Simulation summary

rupture of the silicon–carbon bond of the low-k organosilicate model compound SiF3-CH3 by the F⁻ anion in an aqueous medium (no further explicit waters, etchant at 1 mol/L, associative path) was studied in r²SCAN-D4/SMD//B3LYP-D4 (remark: this method missed its lab check; no saddle was found, so a constrained structure stands in for it; with so few waters the separated reactants lie too high, so the etchant seems too reactive), where its Gibbs energy of the second transition state relative to the separated reactants (Si-C breaks, 25 °C) equals 153.9 kJ/mol.
Within ωB97M-V/C-PCM//B3LYP-D4, neutral aqueous hydrolysis of the Si-O bond in the HSQ model cluster SiH(OSiH3)2-OSiH3 (extra explicit H2O: 3, medium: pure water, mechanism: associative) (remark: this method missed its lab check; in ωB97M-V/SMD it lies below a neighboring minimum, so is no barrier from that side) is found to have a Gibbs energy of the second transition state relative to the separated reactants (H transfer, 25 °C) of 83.5 kJ/mol and a Gibbs energy of the third transition state relative to the separated reactants (Si-O breaks and H transfer, 25 °C) of 85.3 kJ/mol.
the aqueous cleavage of the In-P bond of In(OH)2(H2O)-PH2 (a cluster model of InP) by water (helped by NH3) (3 further explicit waters, etchant at 1 mol/L, hydrolysis) was studied in PBE0-D3(BJ)/SMD//B3LYP-D4 (remark: this method missed its lab check; in ωB97M-V/SMD it lies below a neighboring minimum, so is no barrier from that side; includes the metal's uptake of water; the metal may hold too few waters), where its Gibbs energy of the second transition state relative to the separated reactants (In-P breaks, 25 °C) equals 27.3 kJ/mol.
H3O⁺-assisted cleavage of the B–O bond by HF in water for the B(OH)2-OB(OH)2 cluster model of B2O3 (3 additional explicit water molecules, 1 M preassociated etchant, associative pathway) was studied in LC-ωPBE-D3(BJ)/SMD//B3LYP-D4 (remark: this method missed its lab check; in ωB97M-V/SMD it lies below a neighboring minimum, so is no barrier from that side), where its Gibbs energy of the second transition state relative to the separated reactants (2 H transfers, 25 °C) equals 20.0 kJ/mol.
Within PBE0-D3(BJ)/SMD//B3LYP-D4, the aqueous Si(SiH3)3–Cl + F⁻ reaction (Si–Cl scission, cluster model of Si after halogen etching) (2 additional explicit water molecules, 1 M etchant, associative mechanism) (remark: this method missed its lab check; no saddle was found, so a constrained structure stands in for it) is found to have a Gibbs energy of the second transition state relative to the separated reactants (Si-Cl breaks, 25 °C) of 15.2 kJ/mol.
Within ωB97M-V/C-PCM//B3LYP-D4, the oxidation of the Ge–Ge bond in the germanium cluster model GeH2F–GeH3 by peracetic acid in aqueous solution (1 M etchant, +3 explicit H2O, multi-step oxidation) (remark: this method missed its lab check; probably too high, as this functional overestimates saddles with a long O-O bond) is found to have a Gibbs energy of the second transition state relative to the separated reactants (Ge-O forms, Ge-Ge breaks, O-O breaks and 2 H transfers, 25 °C) of 133.7 kJ/mol.
Within PBE0-D3(BJ)/SMD//B3LYP-D4, aqueous-phase Si–N bond scission via acidic hydrolysis with H3O⁺ at the Si(OH)2-NH site of a Si(OH)2NH(SiH2NH) ring cluster representing silicon nitride (3 additional explicit water molecules, 1 M etchant, associative mechanism) (remark: this method missed its lab check; in ωB97M-V/SMD it lies below a neighboring minimum, so is no barrier from that side) is found to have a Gibbs energy of the second transition state relative to the separated reactants (Si-N breaks and H transfer, 25 °C) of -30.3 kJ/mol.
Within LC-ωPBE-D3(BJ)/SMD//B3LYP-D4, the Si–O bond-breaking reaction of the SiO2 model cluster Si(OH)3-OSi(OH)3 with HF and HCl in water (3 additional explicit water molecules, 1 M preassociated etchant, associative pathway) (remark: this method missed its lab check; in ωB97M-V/SMD it lies below a neighboring minimum, so is no barrier from that side) is found to have a Gibbs energy of the second transition state relative to the separated reactants (H transfer, 25 °C) of 27.3 kJ/mol.
Within DLPNO-CCSD(T)/CBS//B3LYP-D4 plus ωB97M-V/SMD solvation, the aqueous cleavage of the Si-O bond of Si(OH)3-OH by HF2⁻ with NH4⁺ (3 additional explicit water molecules, 1 M preassociated etchant, associative pathway) (remark: this method missed its lab check; in ωB97M-V/SMD it lies below a neighboring minimum, so is no barrier from that side) is found to have a Gibbs energy of the second transition state relative to the separated reactants (H transfer, 25 °C) of 42.8 kJ/mol.
Within r²SCAN-D4/SMD//B3LYP-D4, the aqueous cleavage of the Si-Ge bond of SiH2(OH)-Ge(GeH3)3 (a cluster model of SiGe) by HF2⁻ (3 further explicit waters, etchant at 1 mol/L, associative path) (remark: this method missed its lab check; in ωB97M-V/SMD it lies below a neighboring minimum, so is no barrier from that side; the vibrations don't confirm a saddle) is found to have a Gibbs energy of the second transition state relative to the separated reactants (Si-Ge breaks, 25 °C) of 28.2 kJ/mol.
the aqueous cleavage of the Si-N bond of Si(NH2)3-N(CH3)2 (a cluster model of SiCN) by F⁻ (3 further explicit waters, etchant at 1 mol/L, associative path) was studied in r²SCAN-D4/SMD//B3LYP-D4 (remark: this method missed its lab check; in ωB97M-V/SMD it lies below a neighboring minimum, so is no barrier from that side), where its Gibbs energy of the second transition state relative to the separated reactants (H transfer, 25 °C) equals 35.4 kJ/mol.
the aqueous cleavage of the B-O bond of B(OH)2-OSi(OH)3 (a cluster model of borosilicate glass) by HF with H3O⁺ (3 further explicit waters, etchant at 1 mol/L, its parts already together, associative path) was studied in PBE0-D3(BJ)/SMD//B3LYP-D4 (remark: this method missed its lab check; in ωB97M-V/SMD it lies below a neighboring minimum, so is no barrier from that side), where its Gibbs energy of the second transition state relative to the separated reactants (H transfer, 25 °C) equals 8.4 kJ/mol.
the cleavage of the Ge–Ge bond in Ge(GeH3)2F-GeH3 (Ge cluster model) by F⁻ in aqueous solution (3 additional explicit water molecules, 1 M etchant, associative mechanism) was studied in LC-ωPBE-D3(BJ)/SMD//B3LYP-D4 (remark: this method missed its lab check; the vibrations don't confirm a saddle), where its Gibbs energy of the second transition state relative to the separated reactants (Ge-O forms and Ge-Ge breaks, 25 °C) equals 141.5 kJ/mol.
the aqueous cleavage of the Si-H bond of Si(SiH3)(PH2)(OH)-H (a cluster model of silicon with phosphorus) by F⁻ (3 additional explicit water molecules, 1 M etchant, associative mechanism) was studied in DLPNO-CCSD(T)/CBS//B3LYP-D4 plus ωB97M-V/SMD solvation (remark: this method missed its lab check; no saddle was found, so a constrained structure stands in for it), where its Gibbs energy of the second transition state relative to the separated reactants (Si-H breaks, 25 °C) equals 94.1 kJ/mol.
H3O⁺-assisted cleavage of the Sn–O bond by HF in water for the Sn(OH)2F-OSn(OH)3 cluster model of SnO2 (explicit solvation by 3 extra waters, 1 molar etchant in preassociated form, bond from metal to entering group formed first) was studied in LC-ωPBE-D3(BJ)/SMD//B3LYP-D4 (remark: this method missed its lab check; in ωB97M-V/SMD it lies below a neighboring minimum, so is no barrier from that side; includes the metal's uptake of water; the metal may hold too few waters; forms with a further bridge, which can be much lower, were left out), where its Gibbs energy of the second transition state relative to the separated reactants (2 H transfers, 25 °C) equals -100.3 kJ/mol.
the aqueous reaction SiF3-NHSiH3 + HF + HCl (Si–N cleavage, silicon nitride cluster model) (3 additional explicit water molecules, 1 M preassociated etchant, associative pathway) was studied in PBE0-D3(BJ)/SMD//B3LYP-D4 (remark: this method missed its lab check; in ωB97M-V/SMD it lies below a neighboring minimum, so is no barrier from that side), where its Gibbs energy of the second transition state relative to the separated reactants (H transfer, 25 °C) equals 14.1 kJ/mol.
Within LC-ωPBE-D3(BJ)/SMD//B3LYP-D4, aqueous-phase silicon–oxygen bond cleavage by H3PO4 in hydrogen silsesquioxane modeled as the SiH(OSiH3)2–OSiH3 cluster (3 additional explicit water molecules, 1 M etchant, associative mechanism) (remark: this method missed its lab check; in ωB97M-V/SMD it lies below a neighboring minimum, so is no barrier from that side) is found to have a Gibbs energy of the second transition state relative to the separated reactants (Si-O breaks and H transfer, 25 °C) of 62.2 kJ/mol.
Within ωB97M-V/SMD//B3LYP-D4, Si–O bond cleavage in Si(OH)3-OGa(OH)2(H2O) (gallium silicate cluster model) by H3PO4 in aqueous solution (3 additional explicit water molecules, 1 M etchant, associative mechanism) (remark: this method missed its lab check; in ωB97M-V/SMD it lies below a neighboring minimum, so is no barrier from that side; includes the metal's uptake of water; the metal may hold too few waters; forms with a further bridge, which can be much lower, were left out) is found to have a Gibbs energy of the second transition state relative to the separated reactants (Si-O breaks, 25 °C) of 30.4 kJ/mol.
the Br2-induced oxidation in water of the Ga–As linkage in a Ga(OH)2(H2O)–AsH2 cluster representing GaAs (1 M etchant, +3 explicit H2O, multi-step oxidation) was studied in ωB97M-V/SMD//B3LYP-D4 (remark: this method missed its lab check; no saddle was found, so a constrained structure stands in for it; in ωB97M-V/SMD it lies below a neighboring minimum, so is no barrier from that side; includes the metal's uptake of water; the metal may hold too few waters), where its Gibbs energy of the second transition state relative to the separated reactants (As-Br forms, 25 °C) equals -140.0 kJ/mol.
aqueous-phase silicon–oxygen bond cleavage by HF with participation of H3O⁺ in hydrogen silsesquioxane modeled as the SiH2(OSiH3)–OSiH3 cluster (3 additional explicit water molecules, 1 M preassociated etchant, associative pathway) was studied in ωB97M-V/SMD//B3LYP-D4 (remark: this method missed its lab check; in ωB97M-V/SMD it lies below a neighboring minimum, so is no barrier from that side), where its Gibbs energy of the second transition state relative to the separated reactants (2 H transfers, 25 °C) equals 56.8 kJ/mol.
Within ωB97M-V/SMD//B3LYP-D4, acid hydrolysis of the Si–N bond in the silicon nitride cluster model Si(NH2)(OH)2-NHSiH3 by H3O⁺ in aqueous solution (3 additional explicit water molecules, 1 M etchant, associative mechanism) (remark: this method missed its lab check; in ωB97M-V/SMD it lies below a neighboring minimum, so is no barrier from that side) is found to have a Gibbs energy of the second transition state relative to the separated reactants (H transfer, 25 °C) of -4.1 kJ/mol.
the aqueous cleavage of the Sn-O bond of Sn(CH3)(OH)2-OSn(OH)2CH3 (a cluster model of a tin-oxo resist) by HCl (3 further explicit waters, etchant at 1 mol/L, its parts already together, a path on which the metal first binds the new group) was studied in PBE0-D3(BJ)/SMD//B3LYP-D4 (remark: this method missed its lab check; the vibrations don't confirm a saddle; includes the metal's uptake of water; the metal may hold too few waters; forms with a further bridge, which can be much lower, were left out), where its Gibbs energy of the second transition state relative to the separated reactants (Sn-O breaks, 25 °C) equals -39.3 kJ/mol.
the reaction of H2SO4 with Si(OSiH3)2(OH)–OSiH3 (model compound for SiO2) that cleaves the Si–O linkage in aqueous solution (3 additional explicit water molecules, 1 M preassociated etchant, associative pathway) was studied in r²SCAN-D4/SMD//B3LYP-D4 (remark: this method missed its lab check; in ωB97M-V/SMD it lies below a neighboring minimum, so is no barrier from that side), where its Gibbs energy of the second transition state relative to the separated reactants (Si-O breaks, 25 °C) equals 68.8 kJ/mol.
Within LC-ωPBE-D3(BJ)/SMD//B3LYP-D4, the breaking of the Si-C bond by H2O attack on Si(CH3)3-CH3 (a molecular model of low-k organosilicate) in aqueous media (3 further explicit waters, in pure water, dissociative path) (remark: this method missed its lab check; no saddle was found, so a constrained structure stands in for it) is found to have a Gibbs energy of the second transition state relative to the separated reactants (Si-O forms and H transfer, 25 °C) of 212.4 kJ/mol.
the Si–O bond-breaking reaction of the SiO2 model cluster Si(OH)3-OSi(OH)3 with HF and H3PO4 in water (3 additional explicit water molecules, 1 M preassociated etchant, associative pathway) was studied in ωB97M-V/SMD//B3LYP-D4 (remark: this method missed its lab check; in ωB97M-V/SMD it lies below a neighboring minimum, so is no barrier from that side), where its Gibbs energy of the second transition state relative to the separated reactants (H transfer, 25 °C) equals 33.4 kJ/mol.
the aqueous cleavage of the Si-N bond of SiF3-NHSiH3 (a cluster model of silicon nitride) by HF2⁻ (3 further explicit waters, etchant at 1 mol/L, associative path) was studied in r²SCAN-D4/SMD//B3LYP-D4 (remark: this method missed its lab check; in ωB97M-V/SMD it lies below a neighboring minimum, so is no barrier from that side), where its Gibbs energy of the second transition state relative to the separated reactants (H transfer, 25 °C) equals -21.9 kJ/mol.
the aqueous cleavage of the Si-Si bond of SiH(OSiH3)(SiH3)-SiH3 (a cluster model of silicon's native oxide) by water (extra explicit H2O: 3, medium: pure water, mechanism: associative) was studied in ωB97M-V/C-PCM//B3LYP-D4 (remark: this method missed its lab check; in ωB97M-V/SMD it lies below a neighboring minimum, so is no barrier from that side), where its Gibbs energy of the second transition state relative to the separated reactants (H transfer, 25 °C) equals 92.7 kJ/mol.
the aqueous cleavage of the Ge-O bond of GeCl(OH)2-OGeH3 (a cluster model of GeO2) by HCl (3 further explicit waters, etchant at 1 mol/L, its parts already together, associative path) was studied in LC-ωPBE-D3(BJ)/SMD//B3LYP-D4 (remark: this method missed its lab check; in ωB97M-V/SMD it lies below a neighboring minimum, so is no barrier from that side), where its Gibbs energy of the second transition state relative to the separated reactants (H transfer, 25 °C) equals 25.2 kJ/mol.
Within DLPNO-CCSD(T)/CBS//B3LYP-D4 plus ωB97M-V/SMD solvation, Si nitride Si-N scission by HF (Si(NH2)(OH)2-NHSiH3 cluster, aqueous phase) (3 additional explicit water molecules, 1 M etchant, associative mechanism) (remark: this method missed its lab check; in ωB97M-V/SMD it lies below a neighboring minimum, so is no barrier from that side) is found to have a Gibbs energy of the second transition state relative to the separated reactants (H transfer, 25 °C) of 16.9 kJ/mol and a Gibbs energy of the third transition state relative to the separated reactants (2 H transfers, 25 °C) of 19.6 kJ/mol.
the reaction of HCl with YF2(H2O)–OY(OH)2(H2O) (model compound for Y2O3) that cleaves the Y–O linkage in aqueous solution (explicit solvation by 3 extra waters, 1 molar etchant in preassociated form, bond from metal to entering group formed first) was studied in PBE0-D3(BJ)/SMD//B3LYP-D4 (remark: this method missed its lab check; in ωB97M-V/SMD it lies below a neighboring minimum, so is no barrier from that side; includes the metal's uptake of water; the metal may hold too few waters; forms with a further bridge, which can be much lower, were left out), where its Gibbs energy of the second transition state relative to the separated reactants (Y-O breaks, 25 °C) equals -90.1 kJ/mol.
the aqueous cleavage of the B-O bond of B(OH)2-OPO(OH)2 (a cluster model of borophosphosilicate glass) by water (extra explicit H2O: 3, medium: pure water, mechanism: associative) was studied in PBE0-D3(BJ)/SMD//B3LYP-D4 (remark: this method missed its lab check; in ωB97M-V/SMD it lies below a neighboring minimum, so is no barrier from that side), where its Gibbs energy of the second transition state relative to the separated reactants (H transfer, 25 °C) equals -11.1 kJ/mol.
the oxidation of the Ge–Ge bond in the germanium cluster model GeF3–GeH3 by peracetic acid in aqueous solution (1 M etchant, +3 explicit H2O, multi-step oxidation) was studied in LC-ωPBE-D3(BJ)/SMD//B3LYP-D4 (remark: this method missed its lab check; in ωB97M-V/SMD it lies below a neighboring minimum, so is no barrier from that side), where its Gibbs energy of the second transition state relative to the separated reactants (H transfer, 25 °C) equals 34.4 kJ/mol.